Q: What does r2SCAN+rVV10 shifted to the HSE06 gap give for Na<sub>2</sub>SrCeTe<sub>4</sub> [P2/m]?
A: The calculated onset–gap separation (E<sub>onset</sub> − E<sub>gap</sub>) is 0.38 eV, the direct optical absorption onset E<sub>onset</sub> at 10 μm⁻¹ is 1.85 eV, the coefficient of direct absorption for 589 nm light is 27 per μm and the theoretical maximum power conversion efficiency of a 0.5 μm thick solar cell from direct absorption is 22.7 %.

Task: estimate the r2SCAN shifted to the HSE06 gap result for Na<sub>2</sub>CrTi<sub>2</sub>Se<sub>6</sub> [P-1].
Answer: calculated onset–gap separation (E<sub>onset</sub> − E<sub>gap</sub>) 0.16 eV, direct optical absorption onset E<sub>onset</sub> at 10 μm⁻¹ 1.65 eV, coefficient of direct absorption for 589 nm light 18 per μm and theoretical maximum power conversion efficiency of a 0.5 μm thick solar cell from direct absorption 28.4 %

Task: estimate the r2SCAN+rVV10 shifted to the HSE06 gap result for SrAsSe<sub>3</sub> [P2<sub>1</sub>/c].
Answer: calculated onset–gap separation (E<sub>onset</sub> − E<sub>gap</sub>) 0.19 eV, direct optical absorption onset E<sub>onset</sub> at 10 μm⁻¹ 2.64 eV, coefficient of direct absorption for 589 nm light 0.00 per μm and theoretical maximum power conversion efficiency of a 0.5 μm thick solar cell from direct absorption 10.7 %

Q: What does r2SCAN shifted to the HSE06 gap give for Hf<sub>2</sub>FePtSb<sub>2</sub> [I-42d]?
A: The calculated onset–gap separation (E<sub>onset</sub> − E<sub>gap</sub>) is 0.41 eV, the direct optical absorption onset E<sub>onset</sub> at 10 μm⁻¹ is 2.22 eV, the coefficient of direct absorption for 589 nm light is 1.4 per μm and the theoretical maximum power conversion efficiency of a 0.5 μm thick solar cell from direct absorption is 16.6 %.

Q: What does r2SCAN shifted to the HSE06 gap give for Bi<sub>2</sub>Cu<sub>2</sub>O<sub>2</sub>SeS [P4mm]?
A: The calculated onset–gap separation (E<sub>onset</sub> − E<sub>gap</sub>) is 0.17 eV, the direct optical absorption onset E<sub>onset</sub> at 10 μm⁻¹ is 2.31 eV, the coefficient of direct absorption for 589 nm light is 4.9 per μm and the theoretical maximum power conversion efficiency of a 0.5 μm thick solar cell from direct absorption is 27.6 %.

Task: estimate the r2SCAN shifted to the HSE06 gap result for La<sub>2</sub>InN<sub>3</sub> [C2/c].
Answer: calculated onset–gap separation (E<sub>onset</sub> − E<sub>gap</sub>) 0.07 eV, direct optical absorption onset E<sub>onset</sub> at 10 μm⁻¹ 3.10 eV, coefficient of direct absorption for 589 nm light 0.00 per μm and theoretical maximum power conversion efficiency of a 0.5 μm thick solar cell from direct absorption 8.8 %

Task: estimate the r2SCAN+rVV10 shifted to the HSE06 gap result for K<sub>4</sub>Ce<sub>3</sub>S<sub>8</sub> [R-3m].
Answer: calculated onset–gap separation (E<sub>onset</sub> − E<sub>gap</sub>) 0.14 eV, direct optical absorption onset E<sub>onset</sub> at 10 μm⁻¹ 2.68 eV, coefficient of direct absorption for 589 nm light 0.00 per μm and theoretical maximum power conversion efficiency of a 0.5 μm thick solar cell from direct absorption 16.2 %

Q: What does r2SCAN+rVV10 shifted to the HSE06 gap give for K<sub>3</sub>As<sub>2</sub>Br<sub>6</sub>Cl<sub>3</sub> [P-3m1]?
A: The calculated onset–gap separation (E<sub>onset</sub> − E<sub>gap</sub>) is 0.07 eV, the direct optical absorption onset E<sub>onset</sub> at 10 μm⁻¹ is 3.02 eV, the coefficient of direct absorption for 589 nm light is 0.00 per μm and the theoretical maximum power conversion efficiency of a 0.5 μm thick solar cell from direct absorption is 8.8 %.

Q: What does r2SCAN+rVV10 shifted to the HSE06 gap give for BaGeSe2 [C2/c]?
A: The calculated onset–gap separation (E<sub>onset</sub> − E<sub>gap</sub>) is 0.10 eV, the direct optical absorption onset E<sub>onset</sub> at 10 μm⁻¹ is 2.84 eV, the coefficient of direct absorption for 589 nm light is 0.00 per μm and the theoretical maximum power conversion efficiency of a 0.5 μm thick solar cell from direct absorption is 16.1 %.

Task: estimate the r2SCAN shifted to the HSE06 gap result for Rb<sub>2</sub>MgMnH<sub>6</sub> [P-3m1].
Answer: calculated onset–gap separation (E<sub>onset</sub> − E<sub>gap</sub>) 0.59 eV, direct optical absorption onset E<sub>onset</sub> at 10 μm⁻¹ 3.38 eV, coefficient of direct absorption for 589 nm light 0.00 per μm and theoretical maximum power conversion efficiency of a 0.5 μm thick solar cell from direct absorption 2.6 %

Q: What does r2SCAN shifted to the HSE06 gap give for NaGeS2 [P2/m]?
A: The calculated onset–gap separation (E<sub>onset</sub> − E<sub>gap</sub>) is 0.34 eV, the direct optical absorption onset E<sub>onset</sub> at 10 μm⁻¹ is 4.03 eV, the coefficient of direct absorption for 589 nm light is 0.31 per μm and the theoretical maximum power conversion efficiency of a 0.5 μm thick solar cell from direct absorption is 14.8 %.

Task: estimate the r2SCAN shifted to the HSE06 gap result for monoclinic gold chromium sulfide AuCrS₄ [P2/m, no. 10].
Answer: calculated onset–gap separation (E<sub>onset</sub> − E<sub>gap</sub>) 1.00 eV, direct optical absorption onset E<sub>onset</sub> at 10 μm⁻¹ 2.29 eV, coefficient of direct absorption for 589 nm light 4.6 per μm and theoretical maximum power conversion efficiency of a 0.5 μm thick solar cell from direct absorption 10.2 %